{"formula": "amorphous InGaZnO4", "case": "O atom (bonded to 1 In, 2 Ga and 1 Zn; 3.50 Å from the defect) at interstitial H (charge +1; as a hydroxyl; nearest metals Zn at 2.2 Å, Zn at 2.4 Å, Zn at 2.7 Å, In at 2.7 Å and In at 2.9 Å)", "xc": "LAK on r²SCAN geometries", "remark": "such values missed their lab check; a learned potential made the glass; the sign means little, as η is near 1", "¹⁷O QCC (C_Q) [MHz]": -3.50}